Computed values

Task: estimate the r²SCAN result for SnCdCs$_{2}$TeSe$_{3}$ in Cmm2.
Answer: electron effective mass 0.86 m₀

Task: estimate the PBEsol result for Rb2LiAsF6 in Fm-3m, cubic (ε = -3.6% along [001], all other strain components zero).
Answer: strain energy 4.127 meV/atom and uniaxial stress (tension positive) -2.746 GPa

Q: What does r²SCAN give for HgLiSeH in R$\bar{3}$m?
A: The ΔE$_{f}$ is -0.36 eV atom⁻¹.

Task: estimate the SG4 result for Hf5Au in C2/m (on the lattice of Nb5Au).
Answer: D(E) averaged from about 0.2 eV below to about 0.2 eV above E$_{F}$ 1.140 states/eV per atom